Compound & Space group & Case & Theory & Remark & Result \\
\hline
Ni3PdTi8 & P4/mmm, tetragonal & neutral V_Ni center (site 2 of 2), 48-atom cell & PBEsol & - & electronic density of states near the Fermi level (within about 0.4 eV) 0.885 states/eV per atom \\
Cu3SbSe4 & I-42m & - & LDA & - & electronic density of states near the Fermi level (within about 0.4 eV) 0.387 states/eV per atom \\
C15 TiCo2 & Fd-3m & - & LDA & - & electronic density of states near the Fermi level (within about 0.4 eV) 1.341 states/eV per atom \\
BiSnLa6 & P4/mmm, tetragonal & - & r2SCAN & - & electronic density of states near the Fermi level (within about 0.4 eV) 1.187 states/eV per atom \\
delta-Ni2Al3 & - & Mn_Al center (6-fold site), 1 in 18 & PBEsol & - & electronic density of states near the Fermi level (within about 0.4 eV) 0.337 states/eV per atom; spin polarization P close to the Fermi level 2.64 %; cell spin magnetic moment 4.165 μ_B; maximum atom-resolved spin moment 3.400 μ_B \\
SrIr2In2 & I4/mmm & Ge substituting for In, 1 in 10 & PBEsol & - & electronic density of states near the Fermi level (within about 0.4 eV) 0.542 states/eV per atom \\
SnNiMg14 & Amm2, orthorhombic & - & WC & - & electronic density of states near the Fermi level (within about 0.4 eV) 0.404 states/eV per atom \\
Mo8Ti2Ge3Si3 & P1, triclinic & neutral V_Ge center (next to 2 Ge and 8 Mo), 32-atom cell & HSE12s & - & electronic density of states near the Fermi level (within about 0.4 eV) 0.421 states/eV per atom \\
InAu6Cr & P4/mmm, tetragonal & - & LDA & not the ground state & electronic density of states near the Fermi level (within about 0.4 eV) 0.457 states/eV per atom; spin polarization P close to the Fermi level 7.65 %; maximum atom-resolved spin moment 3.595 μ_B \\
PtRh2Zr5 & Fmmm, orthorhombic & neutral B_i center, 32-atom cell & r2SCAN & - & electronic density of states near the Fermi level (within about 0.4 eV) 1.006 states/eV per atom \\
Ag2MgBa2 & P4/mbm, tetragonal & - & mBEEF & - & electronic density of states near the Fermi level (within about 0.4 eV) 0.697 states/eV per atom \\
Pt2GeSn & Pmmn, orthorhombic & neutral V_Pt center, 32-atom cell & PBEsol & - & electronic density of states near the Fermi level (within about 0.4 eV) 0.391 states/eV per atom \\
AlPd3La2Si4 & P-4m2, tetragonal & neutral La_Pd center (5-fold site), 30-atom cell & r2SCAN & - & electronic density of states near the Fermi level (within about 0.4 eV) 0.382 states/eV per atom \\
GaRhV6 & Pm-3, cubic & Au_Rh center, 1 in 4 & r2SCAN+rVV10 & - & electronic density of states near the Fermi level (within about 0.4 eV) 1.077 states/eV per atom \\
TiFeP & P-62m & - & PBEsol & - & electronic density of states near the Fermi level (within about 0.4 eV) 0.741 states/eV per atom \\
L12 PdCu3 & Pm-3m & - & N12 & - & electronic density of states near the Fermi level (within about 0.4 eV) 0.332 states/eV per atom \\
ZrTiGe & P-62m & - & LDA & - & electronic density of states near the Fermi level (within about 0.4 eV) 0.836 states/eV per atom \\
Mo2NbHf3N6 & R3, rhombohedral & neutral V_Hf center (site 1 of 3), 48-atom cell & HSE12s & - & electronic density of states near the Fermi level (within about 0.4 eV) 0.274 states/eV per atom \\
Pd2AuSn & P4/mmm & neutral Au vacancy, 32-atom cell & HSE06 & - & electronic density of states near the Fermi level (within about 0.4 eV) 0.394 states/eV per atom \\
C15 Laves phase Pt2Ba & - & - & PBEsol & - & electronic density of states near the Fermi level (within about 0.4 eV) 0.480 states/eV per atom \\
Sc4GeN3 & P6_3/mmc, hexagonal & Sn_Ge center, 16.7% Sn & vdW-DF-cx & - & electronic density of states near the Fermi level (within about 0.4 eV) 0.195 states/eV per atom \\
Ga2Rh3Mn & P-3m1, trigonal & neutral V_Ga center, 36-atom cell & r2SCAN & - & electronic density of states near the Fermi level (within about 0.4 eV) 0.428 states/eV per atom; spin polarization P close to the Fermi level 36.36 %; cell spin magnetic moment 27.34 μ_B; maximum atom-resolved spin moment 3.896 μ_B \\
Mn2PAs & Pmn2_1, orthorhombic & neutral P_Mn center (site 2 of 2), 32-atom cell & r2SCAN & - & electronic density of states near the Fermi level (within about 0.4 eV) 0.548 states/eV per atom; spin polarization P close to the Fermi level -20.91 %; cell spin magnetic moment 24.38 μ_B; maximum atom-resolved spin moment 2.378 μ_B \\
Ti2TaHfSe8 & Cm, monoclinic & neutral V_Se center (site 4 of 8), 36-atom cell & r2SCAN+D3(BJ) & - & electronic density of states near the Fermi level (within about 0.4 eV) 0.386 states/eV per atom \\